Simulation summary

formula	space group	case	functional	remark	result	experiment
cubic Ga4As3Bi	P-43m	-	HSE06	-	computed smallest valence-to-conduction band gap at the same k-point 0.313 eV	-
triclinic Ge4Zn2O4Br3Cl	P1	P = 2 GPa	r2SCANh	-	computed smallest valence-to-conduction band gap at the same k-point 3.255 eV	-
hexagonal gallium(III) selenide (Ga2Se3)	P61	+0.5% biaxial strain parallel to (10-10)	HSE06	-	computed smallest valence-to-conduction band gap at the same k-point 1.937 eV; E_strain 0.341 meV/atom; average in-plane normal stress (+ tensile, − compressive) 0.328 GPa	unstrained Ga2Se3 (α, sphalerite, F-43m): smallest direct gap = 2.1 eV
triclinic CF5NS2	P-1	P = 6 GPa	sX-LDA	-	computed smallest valence-to-conduction band gap at the same k-point 4.094 eV	-
orthorhombic carbon ditelluride (CTe2)	Pbcn	P = 1 GPa	PBEsol0	-	computed smallest valence-to-conduction band gap at the same k-point 1.755 eV	-
GeSiO4	Cmmm	on the lattice of SnSiO4	LDA	-	computed smallest valence-to-conduction band gap at the same k-point 1.364 eV	-
orthorhombic Ga2AlPAs2	Imm2	-3% (010) biaxial strain, out-of-plane dimension fixed	GLLB-SC	-	computed smallest valence-to-conduction band gap at the same k-point 2.030 eV	-
W2Mo2Se3Te5	P3m1	-4.5% biaxial strain in the (0001) plane, other dimensions held	HSE06@PBE	-	computed smallest valence-to-conduction band gap at the same k-point 1.286 eV	-
VS2H	R3m	+2% uniaxial strain along [1-100]	GW (G₀W₀@HSE06)	-	computed smallest valence-to-conduction band gap at the same k-point 2.923 eV	-
kyanite (Al2SiO5)	P-1	[010] axis strained uniaxially by +3%	r²SCAN	-	computed smallest valence-to-conduction band gap at the same k-point 6.524 eV	unstrained Al2SiO5 (kyanite, P-1): band gap = 9.4 eV (300 K, normal-incidence specular reflectance)
orthorhombic Ge2SnSiO8	Pmmm	[001] axis strained uniaxially by +2%	GW (G₀W₀@PBEsol)	-	computed smallest valence-to-conduction band gap at the same k-point 3.581 eV	-
LuBiAl2O6	P4/mmm	-	OFR2	-	computed smallest valence-to-conduction band gap at the same k-point 3.152 eV	-
BaPb4S5	Immm	on the lattice of BaPb4Se5	HSE06	-	computed smallest valence-to-conduction band gap at the same k-point 1.869 eV	-
orthorhombic Li3ClI2	Imm2	-	evGW@r2SCAN	-	computed smallest valence-to-conduction band gap at the same k-point 7.294 eV	-
monoclinic CdBH5	C2/c	same cell size and shape as ZnBH5	GLLB-SC	-	computed smallest valence-to-conduction band gap at the same k-point 4.447 eV	-
rhombohedral CGa4Cl6O	R3m	P = 1 GPa	rVV10	-	computed smallest valence-to-conduction band gap at the same k-point 2.543 eV	-
LaBiO3	P-3m1	-	PBEsol	-	computed smallest valence-to-conduction band gap at the same k-point 2.534 eV	-
tetragonal Mg2CdZnTe4	I-42m	+2% (001) biaxial strain, out-of-plane dimension fixed	r²SCAN	-	computed smallest valence-to-conduction band gap at the same k-point 1.970 eV	-
orthorhombic AlGaS3	Pmm2	same cell size and shape as AlGaSe3	r²SCAN	-	computed smallest valence-to-conduction band gap at the same k-point 1.965 eV	-
tetragonal Ba2GaO3Br	P4/nmm	P = 9 GPa	r²SCAN	-	computed smallest valence-to-conduction band gap at the same k-point 2.998 eV	-
triclinic Cs2AlInC4O12	P-1	same cell size and shape as Cs2AlGaC4O12	DD-r2SCANH	-	computed smallest valence-to-conduction band gap at the same k-point 8.183 eV	-
tetragonal Sr2CoO3Cl	P4/nmm	NM calculation	HSE06	-	computed smallest valence-to-conduction band gap at the same k-point 2.620 eV	-
tetragonal Al4SnSiTe2	I-4	+2% biaxial strain parallel to (001)	r²SCAN	-	computed smallest valence-to-conduction band gap at the same k-point 1.205 eV	-
rhombohedral Pb4SnS4Te	R3m	-	LDA	doubtful: the gap is so narrow that the bands may be crossed or inverted	computed smallest valence-to-conduction band gap at the same k-point 0.123 eV	-